Computed values

Within DFT (r2SCAN), NaLa2PtO6 (P21/c) is found to have a Pt–O nearest-neighbor distance of 1.97 Å, a Na–O nearest-neighbor distance of 2.23 Å and a La–O nearest-neighbor distance of 2.40 Å.
TlSeS (C2, no. 5) was studied in r2SCAN+rVV10, where its dNN(S–S) equals 2.06 Å, its Se–S nearest-neighbor distance equals 2.27 Å and its Tl–S nearest-neighbor distance equals 3.20 Å.
Within DFT (r2SCAN), BaPbF4 (P4/mmm, no. 123) is found to have a Pb–F nearest-neighbor distance of 2.59 Å and a Ba–F nearest-neighbor distance of 2.66 Å.
Within DFT (r2SCAN), HfRuGa (P-62m) is found to have a Ru–Ga nearest-neighbor distance of 2.57 Å and a Hf–Ru nearest-neighbor distance of 2.77 Å.